Calculated properties

VAl₂O₄ (Cmmm) by r²SCAN+U → formation enthalpy -2.5 eV/atom